First-principles data

At the r2SCAN level, alpha-GeSe (-0.75% uniaxial deformation along [010]) shows an electron effective mass of 0.25 electron masses.
According to r2SCAN, GaSc4N5 [R-3m] has an electron effective mass of 0.34 electron masses.
At the GLLB-SC level, KAg3ZrSe2S2 [Cmm2] (+1% biaxial strain in the (001) plane) shows an electron effective mass of 0.31 electron masses.
According to r2SCAN, CaGe2Te3 [Immm] (remark: doubtful) has an electron effective mass of 0.12 electron masses.
According to r2SCAN, NaLu2NbO6 [P21/c] has an electron effective mass of 1.62 electron masses.
At the SCAN level, BrH₄InNa₂O₄ [P4/nmm] (cell parameters taken from Na₂H₄InO₄Cl) shows an electron effective mass of 0.42 electron masses.
At the HSE06 level, Ba₃O₆W [Fm3̄m] shows an electron effective mass of 0.64 electron masses.
According to r2SCAN, MgZn3Se4 [P-43m] has an electron effective mass of 0.15 electron masses.
At the rVV10 level, C7H8Se [P21] shows an electron effective mass of 1.52 electron masses.
At the LAK level, Mg₃N₄PbSr [Cm] shows an electron effective mass of 0.20 electron masses.
At the rVV10 level, C₂H₆Mg [P2₁/c] shows an electron effective mass of 0.50 electron masses.
According to mBJ, Mg₂O₃Sr [Immm] has an electron effective mass of 0.54 electron masses.
At the PBEsol level, AsAu₂ScSe₄ [I4̄] shows an electron effective mass of 0.36 electron masses.
According to mBJ, O₆Si₂Sn [C222] has an electron effective mass of 0.84 electron masses.
According to HSE06, Ag3TlZrS4 [P-43m] (-1% biaxial strain in the (001) plane) has an electron effective mass of 0.64 electron masses.
At the r2SCAN level, GeO₈SrV₂ [P3̄] shows an electron effective mass of 2.86 electron masses.
According to PBEsol, Cd₃MgS₂Te₂ [Pm] (remark: doubtful: the gap is so narrow that the bands may be inverted) has an electron effective mass of 0.08 electron masses.
At the r²SCAN+D3(BJ) level, C₃Cl₃N₃ [C2/c] shows an electron effective mass of 2.16 electron masses.
At the rev-vdW-DF2 level, SnPt2Se6 [C2/m] (remark: doubtful: the gap is so narrow that the bands may be inverted) shows an electron effective mass of 0.38 electron masses.
At the LDA (VWN) level, MgPb4SSe4 [I4/m] shows an electron effective mass of 0.20 electron masses.
At the LAK level, O₃W [P4̄2₁m] (-2.4% uniaxial deformation along [001]) (remark: doubtful: the cell's symmetry or starting geometry may have kept it from a lower structure) shows an electron effective mass of 0.47 electron masses. Experiment gives unstrained O3W (P21/c) an electron mass of 0.9 m_e (298 K, approximate value).
At the HSE06 level, Cs₃F₆Sc [Fm3̄m] (cell parameters taken from Cs₃TbF₆) shows an electron effective mass of 0.48 electron masses.
According to r2SCAN, SrYF5 [C2/c] has an electron effective mass of 0.95 electron masses.
According to PBEsol+U, CdLi₂Se₃SiTe [Cm] has an electron effective mass of 0.18 electron masses.